{"compound": "NiIrSr2", "space_group": "R3m, rhombohedral", "method": "MACE-MPA-0 (machine-learned potential)", "remark": "doubtful: it includes the strain energy of another functional's geometry", "formation energy [eV/atom]": -0.2}
{"compound": "KLiZnO2", "space_group": "P3m1", "method": "PBEsol+D3", "formation energy [eV/atom]": -1.6}
{"compound": "Ni3Ta4", "space_group": "P6/mmm, hexagonal", "method": "SCAN", "remark": "doubtful: it includes the strain energy of another functional's geometry", "formation energy [eV/atom]": -0.2}
{"compound": "AuPtY2", "space_group": "Fm-3m, cubic", "method": "RPA@r2SCAN", "formation energy [eV/atom]": -1.0}
{"compound": "Mn2EuP2", "space_group": "P-3m1, trigonal", "method": "PET-OMat-S (machine-learned potential)", "formation energy [eV/atom]": -0.8}
{"compound": "InGaNAs", "space_group": "Pmn21, orthorhombic", "method": "PET-MAD-S 1.6 (machine-learned potential)", "formation energy [eV/atom]": -0.3}
{"compound": "SnCd3S2Se2", "space_group": "Cmmm, orthorhombic", "method": "HSE06", "formation energy [eV/atom]": -0.5}
{"compound": "Al2ScRhS6", "space_group": "R-3, rhombohedral", "method": "r²SCAN", "formation energy [eV/atom]": -1.2}
{"compound": "Ir2WTiY", "space_group": "I-4m2, tetragonal", "method": "GGA-PBEsol", "formation energy [eV/atom]": -0.5}
{"compound": "Sn2Ti6O", "space_group": "P-3m1, trigonal", "method": "r²SCAN", "formation energy [eV/atom]": -1.0}
{"compound": "Nb2ScYO8", "space_group": "I-4, tetragonal", "method": "r2SCAN+D3(BJ)-ATM", "remark": "doubtful: it includes the strain energy of another functional's geometry", "formation energy [eV/atom]": -3.4}
{"compound": "Cu2Rh4ZrHf5", "space_group": "I4/mmm, tetragonal", "method": "r2SCAN+rVV10", "formation energy [eV/atom]": -0.6}
{"compound": "chalcopyrite InCuSe2", "space_group": "I-42d, tetragonal", "method": "PET-OMat-S (machine-learned potential)", "formation energy [eV/atom]": -0.4, "measured": "formation enthalpy -200 kJ/mol"}
{"compound": "CuLuOS", "space_group": "Cmme, orthorhombic", "method": "WC", "remark": "doubtful: it includes the strain energy of another functional's geometry", "formation energy [eV/atom]": -2.0}
{"compound": "Tl2TeCl2Br4", "space_group": "I4/m, tetragonal", "method": "vdW-DF-C09", "formation energy [eV/atom]": -1.0}
{"compound": "AgNaS", "space_group": "P4/nmm, tetragonal", "method": "r²SCAN", "formation energy [eV/atom]": -0.7}
{"compound": "CdCo2Ge2", "space_group": "P-3m1, trigonal", "method": "GGA-PBEsol", "formation energy [eV/atom]": 0.0}
{"compound": "Ag7P", "space_group": "Fm-3m, cubic", "method": "GGA-PBEsol", "formation energy [eV/atom]": 0.1}
{"compound": "V2TaS5Se", "space_group": "P3m1, trigonal", "method": "rVV10", "formation energy [eV/atom]": -1.0}
{"compound": "Zn6S2Se3Te", "space_group": "P3m1, trigonal", "method": "mBEEF", "remark": "doubtful: it includes the strain energy of another functional's geometry", "formation energy [eV/atom]": -0.7}
{"compound": "ordered Cs0.75Rb1.25S", "space_group": "Pm, monoclinic", "method": "mBEEF", "formation energy [eV/atom]": -1.2}
{"compound": "LuRb3Cl6", "space_group": "R-3, rhombohedral", "method": "MS1", "formation energy [eV/atom]": -2.2}
{"compound": "CdK2GeO4", "space_group": "I-4, tetragonal", "method": "r²SCAN", "formation energy [eV/atom]": -1.8}
{"compound": "PbSrBa2S4", "space_group": "P2/m, monoclinic", "method": "vdW-DF-cx", "formation energy [eV/atom]": -2.0}